DFT results

crystal & space group & system & theory & remark & result & lab value \\
\hline
HgZnTe2 & Cm & - & SevenNet-0 (machine-learned potential) & - & volume 32.9 Å3/atom & - \\
Sr2CdSe2F2 & P-4m2 & - & DFT (LDA) & - & electron band mass 0.24 m0 & - \\
Fr2NaInF6 & Fm-3m & - & mTASK & - & calculated minimum direct band gap 8.526 eV & - \\
CrB-type vanadium monoboride & - & - & DFT-r2SCAN & - & ΔH_f -0.91 eV/atom & formation enthalpy = -138.49 kJ/mol (298 K) \\
Ca2Pd2Li & Immm & - & vdW-DF-cx & - & volume 20.9 Å3/atom & - \\
Sc3GeSe2 & Immm & - & DFT-HSE06 & - & calculated E_gap 0.00 eV & - \\
LuWO4 & P2/c & +0.8% biaxial strain in the (010) plane & DFT-r2SCAN & - & unit-cell edge length a 5.090 Å; cell length b 5.447 Å; unit-cell parameter c 5.183 Å; density 9.866 g/cm³; ⟨d_NN⟩ 1.959 Å; distance from lutetium to the closest atom in its first coordination shell 2.235 Å & - \\
InFeF6 & P-1 & - & r2SCAN+rVV10 & - & magnetization M 0.00 Bohr magnetons per atom & - \\
Li3HF2 & C2/c & - & DFT (LDA) & - & ΔH_f -2.24 eV/atom & - \\
Sc3Ga2N5 & R-3m & - & DFT-r2SCAN & - & ΔH_f -1.36 eV/atom & - \\
LaAlGa2O6 & R-3 & - & DFT-r2SCAN & - & volume 12.4 Å3/atom & - \\
Hf2Ge & I4/mcm & (001) biaxial strain, ε = -3% & PET-OMat-S (machine-learned potential) & without LO-TO splitting & highest-frequency Γ mode without LO–TO splitting 249 cm^-1 & - \\